DFT results

Calculations on Pr3Au3Bi4 (space group I-43d) with r2SCAN+rVV10 yield a modulus of rigidity (G) of 39.5 GPa, a modulus of elasticity of 101 GPa, a Poisson ratio of 0.28, a ρ of 11.4 g/cc, a bulk modulus −V(∂P/∂V) of 77.3 GPa and an elastic anisotropy index Aᵁ of 0.03.